Calculated properties

## Ba3NF3 (P21/m)
DFT (r2SCAN) results
electron effective mass: 0.70 m0